Calculated properties

clean TiN(100) vs. a-SiO$_{2}$ with 4.1 OH/nm², initial uptake of tetrakis(dimethylamido)molybdenum after the inhibitor (dimethylamino)trimethylsilane (100 Pa; a layer with a one-molecule gap in each cell wherever it stays), at 10 Pa precursor
functional: transition-state theory on rev-vdW-DF2//r2SCAN+rVV10 (no better than guessing on published processes)
remark: this method missed its lab check on sticking probabilities; first steps on ideal surfaces, not a film's selectivity; one patch of a glass that a learned potential made; the slab has a lower form; this approach missed its lab check on selectivity; uptake on SiO2 is rough; uptake on TiN(100) may be too high
orders of magnitude in uptake-rate ratio, TiN(100) over SiO$_{2}$, at 150 °C: 15.7
orders of magnitude in uptake-rate ratio, TiN(100) over SiO$_{2}$, at 250 °C: 14.4